RbLuInF7 [P63] was studied in r2SCAN meta-GGA, where its total magnetic moment per atom equals 0.00 μ_B/atom.
Within r2SCAN meta-GGA, TiMo2Al [Fm-3m] is found to have a volume per atom of 15.4 Å^3/atom.
Cs2BaGe4 [P3m1] was studied in HSE06 hybrid DFT, where its calculated band gap E$_g$ equals 0.94 eV.
Within r2SCAN meta-GGA, Al$_{17}$Mo$_4$S$_{32}$ [P$\bar{4}$m2, no. 115] is found to have a D$_{calc}$ of 3.19 g/cm^3, a ΔE vs. competing phases of -8 meV atom⁻¹ and an E$_{coh}$ per atom of 4.55 eV/atom.
Within r2SCAN meta-GGA, Mn$_3$Si [Fm$\bar{3}$m, no. 225] is found to have a D$_{calc}$ of 7.12 g/cm^3, an E$_{coh}$ per atom of 3.79 eV/atom and an electronic DOS g(E$_F$) of 0.52 per eV per atom. In experiments on it, the density is 6.71 g/cm³ (low temperature form, pycnometry).
Within r2SCAN meta-GGA, CsCdTl3 [P4/mmm] is found to have a D$_{calc}$ of 8.01 g/cm^3, an E$_{coh}$ per atom of 1.69 eV/atom and an electronic DOS g(E$_F$) of 0.58 per eV per atom.
Within r2SCAN+rVV10, PF3·H2O [P21] is found to have a D$_{calc}$ of 2.09 g/cm^3, a ΔE vs. competing phases of 96 meV atom⁻¹ and an E$_{coh}$ per atom of 3.84 eV/atom.
Li2BeP4O12 [P-421c] was studied in r2SCAN meta-GGA, where its heat of formation equals -2.44 eV/atom.